Calculated properties

crystal & space group & method & undoped conductivity over relaxation time (c, 300 K) [×10¹⁸ per Ω m s] & undoped conductivity over relaxation time (c, 600 K) [×10¹⁸ per Ω m s] & undoped conductivity over relaxation time (c, 900 K) [×10¹⁸ per Ω m s] \\
\hline
BaCu2P4 & Fddd & HSE06 with spin–orbit coupling & 13 & 15 & 18 \\